In13Ir4Ba2 (Cmc2_1, orthorhombic) was studied in r2SCAN meta-GGA, where its imaginary part of the interband dielectric function at 3 eV equals 13 and its imaginary part of the interband dielectric function at 5 eV equals 8.2.

Within r2SCAN meta-GGA, Pd9Ca2Sr (R-3m, rhombohedral) is found to have a closest Pd–Pd contact distance of 2.68 Å, a nearest-neighbour bond length d(Ca–Pd) of 3.07 Å and a nearest-neighbour bond length d(Sr–Pd) of 3.11 Å.

Within r2SCAN meta-GGA, TeSO4 (Ima2, orthorhombic) is found to have an average QTAIM atomic volume of Te of 16.4 Å3, an average QTAIM atomic volume of S of 12.7 Å3 and an average QTAIM atomic volume of O of 15.3 Å3.

AgCuIn2Se4 (I-42m) was studied in r²SCAN+rVV10, where its incompressibility equals 60 GPa.

Within r2SCAN meta-GGA, Hf2ZrNi2Pd2Sb4 (Pm) is found to have a cell volume per atom of 19.8 A^3/atom.

Within r2SCAN meta-GGA, Al2Au8Ca (C2/m, monoclinic) is found to have a 5d orbital population per Au atom (occupied states) of 9.7, a barycentre of the filled part of the Au 5d band referenced to the Fermi energy of -4.85 eV, a 3p orbital population per Al atom (occupied states) of 2.5 and a barycentre of the filled part of the Al 3p band referenced to the Fermi energy of -4.36 eV.

K3Pu3GeS8 (R-3m) was studied in r²SCAN+rVV10, where its m_e* equals 15.00 mₑ.

Pb3Cu3P4O16 (C2/c, monoclinic) was studied in r2SCAN meta-GGA, where its electron density-of-states effective mass equals 9.0 mₑ, its N_C (300 K) equals 6.8e+20 cm⁻³, its gap to the next-higher conduction band in the same spin channel equals 0.00 eV, its energy offset to the CBM of the other spin channel equals 0.10 eV, its hole eff. mass equals 6.2 mₑ and its hole DOS effective mass equals 6.5 mₑ.

LaSrAsO (Pmc2_1, orthorhombic) was studied in r²SCAN+rVV10 shifted to the HSE06 gap, where its refractive index along the a axis at 589 nm equals 2.86, its n_b(589 nm) equals 2.73 and its refractive index n in the crystallographic c direction at λ = 589 nm equals 3.22.

CuNi4Fe (Pmmm, orthorhombic) was studied in r2SCAN meta-GGA, where its saturation magnetisation μ_0M_s equals 0.97 T and its spin polarization at the Fermi level equals -74 %.

Within r²SCAN+U, 6H-perovskite CoBa3Sb2O9 is found to have an unsigned quadrupole coupling constant (QCC) of Sb of 21.1 MHz and a highest ν_NQR(Sb) of 6.31 MHz.

Fe4BaO7 (P6_3/m, hexagonal) was studied in r²SCAN+U, where its 11 component of the elastic stiffness tensor in Voigt notation equals 215 GPa, its 12 component of the elastic stiffness tensor in Voigt notation equals 111 GPa, its 13 component of the elastic stiffness tensor in Voigt notation equals 83.2 GPa, its 33 component of the elastic stiffness tensor in Voigt notation equals 218 GPa and its 44 component of the elastic stiffness tensor in Voigt notation equals 53.2 GPa.

Within r2SCAN meta-GGA, Zr6Co2N (P21/c) is found to have an unscreened plasma frequency of 1.68 eV, a square root of the mean-square Fermi velocity of 1.65 ×10⁵ m/s, a ρ·λ of 30.8 ×10⁻¹⁶ Ω m², a ħω_p,min of 1.50 eV, a highest plasma frequency ω_p in any direction of 1.82 eV and a ρλ product along the best axis of 25.7 ×10⁻¹⁶ Ω m².

Within r2SCAN meta-GGA, MnFe4SiB2 (I4/mcm) is found to have an unscreened plasma frequency of 3.51 eV, a square root of the mean-square Fermi velocity of 3.09 ×10⁵ m/s, a ρ·λ of 13.7 ×10⁻¹⁶ Ω m², a ħω_p,min of 3.38 eV, a highest plasma frequency ω_p in any direction of 3.58 eV and a ρλ product along the best axis of 13.5 ×10⁻¹⁶ Ω m².

Zn3Ca2Sr (P4/mmm, tetragonal) was studied in r2SCAN meta-GGA, where its average QTAIM atomic volume of Sr equals 21.6 Å3, its average QTAIM atomic volume of Ca equals 15.6 Å3 and its average QTAIM atomic volume of Zn equals 34.3 Å3.

Eu2SrNa3Sb2As (Amm2, orthorhombic) was studied in r²SCAN+rVV10, where its average QTAIM atomic volume of Na equals 10.2 Å3, its average QTAIM atomic volume of Sr equals 22.4 Å3, its average QTAIM atomic volume of Eu equals 25.0 Å3, its average QTAIM atomic volume of Sb equals 53.8 Å3 and its average QTAIM atomic volume of As equals 51.0 Å3.